First-principles data

compound, case, theory, remark, effective coordination number (ECN) of titanium, maximum displacement of titanium atoms from their ideal sites [Å], average bond length dav of Nb [Å], minimum bond length around Nb [Å], effective coordination number (ECN) of niobium, maximum displacement of niobium atoms from their ideal sites [Å]
perovskite BaTiO3 with 1 Sc for Ti and 1 Nb for Ti in 8 formula units, "lowest arrangement found, stress-free, space group Cm", r2SCAN+rVV10, not checked against measurements, 5, 0.20, 1.990, 1.947, 5.9, 0.08